Simulation summary

Os2B3 in P63/mmc / r²SCAN / shear modulus 219 GPa / Young's modulus E 545 GPa
orthorhombic Sr3Sb2O in No. 63 / r2SCAN+rVV10 / shear modulus 25 GPa / Young's modulus E 62 GPa
Al2C in P63/mmc / r²SCAN / shear modulus 102 GPa / Young's modulus E 243 GPa
theta-TaN in P-6m2 / GGA-PBEsol / shear modulus 256 GPa / Young's modulus E 622 GPa; vs measured: TaN (ε, P-62m): Young's modulus = 575.65 GPa (293 K)